Ir$_3$Sn$_4$ intermetallic (Pnma, No. 62) by DFT-PBEsol → net magnetization 0.00 μB/atom
Zn$_{15}$OsO$_{16}$ (zinc osmium oxide) (P1, No. 1) by DFT-r2SCAN (remark: the magnetic order is undecided) → net magnetization 0.06 μB/atom
GdGaGe (gadolinium gallium germanide) (P3m1, No. 156) by DFT-r2SCAN → volume per atom 21.4 Å³ per atom
C15 PuNi$_2$ by DFT-r2SCAN → net magnetization 0.00 μB/atom
ZnInAsTe (R3m, No. 160), temperature: 300 by Boltzmann equation in r²SCAN+rVV10 → average κ$_L$ at 300 K (BTE, r2SCAN) 12.28 W m⁻¹ K⁻¹, lowest directional κ$_L$ at 300 K (r2SCAN, phonon BTE) 10.56 W m⁻¹ K⁻¹, ratio of κ$_L$ in the most conductive direction to that in the least conductive at 300 K (Boltzmann transport, r²SCAN) 1.24, r2SCAN BTE mode-averaged phonon linewidth normalized by frequency at 300 K 1.60 %, proportion of κ$_L$ due to wave-like phonon tunnelling at 300 K (Boltzmann equation, r2SCAN) 1.00 %
ordered Sn$_{0.5}$Ge$_{0.5}$O$_2$(011) (P2$_1$/c, No. 14) by DFT-r2SCAN → ionisation energy 7.93 eV
Sr$_3$MgGa$_8$(SeO$_3$)$_{16}$ (P1, No. 1) by DFT-HSE06 → formation enthalpy -1.34 eV per atom
Sc$_2$Te$_3$ (scandium telluride) (R$\bar{3}$m, No. 166) by r²SCAN+rVV10 → density 5.24 g/cm^3, atomization energy per atom 4.57 eV per atom; vs measured: Sc2Te3 (hexagonal): density 5.29 g/cm³ (298 K); Sc2Te3 (phase not stated): cohesive energy 4.38 eV per atom (heats of formation)